{"compound": "interstitial Cl near the interface of amorphous Al2O3 on amorphous InGa3Zn2O8", "system": "1.3 Å into the amorphous InGa3Zn2O8 from interface 2, bonded to 1 Ga + 1 In + 1 Zn at charge +1, bonded to 1 Ga + 1 Zn at charge -1", "method": "DFT-HSE06", "remark": "one site in one model; a metastable level; the glass itself may hold the carrier; includes a wider rearrangement of the stack; involves a charge at which the stack's own anions bond to each other; the defect moves or rebonds away from this site; not converged with the cell's size; this method missed its lab check", "(+1/0) charge transition level above the a-InGa3Zn2O8 VBM [eV]": 2.17, "thermodynamic transition level (+1/0), energy below the conduction band minimum of amorphous InGa3Zn2O8 [eV]": 0.69, "(+1/0) charge transition level above the a-Al2O3 VBM [eV]": 1.79, "thermodynamic transition level (+1/0), energy below the conduction band minimum of amorphous Al2O3 [eV]": 3.65}
{"compound": "In on Hf's site near the interface of amorphous HfO2 on amorphous InGa3Zn2O8", "system": "1.4 Å into the amorphous HfO2 from interface 2, at a site bonded to 6 O", "method": "HISS", "remark": "one site in one model; a metastable level in HSE06; involves a charge at which the stack's own anions bond to each other; not converged with the cell's size; the same calculation in HSE06 missed its lab check", "(+1/0) charge transition level above the a-InGa3Zn2O8 VBM [eV]": 2.04}